{"compound": "Pt2 Si1", "space_group": "I4/mmm, No. 139", "method": "RPBE + defect scattering theory", "remark": "not checked against measurements; spin-orbit coupling would change it", "residual resistivity per at.% of excess Pt (dilute limit, with Si vacancy as the compensating defect) [μΩ cm]": 8.01}